Computed values

Task: estimate the RPBE result for Cl at the Σ3 [1-10] symmetric tilt grain boundary with (111) boundary plane in bcc Mo (solute coverage 1.45 atoms/nm²) (remark: the same calculation in r2SCAN missed its lab check).
Answer: segregation energy from its most stable site in bulk Mo (negative if bound) (most stable site) -1.62 eV